First-principles data

With optPBE-vdW, we obtain for Cd5HgO6 (C2/m) a calculated bandgap energy of 0.00 eV.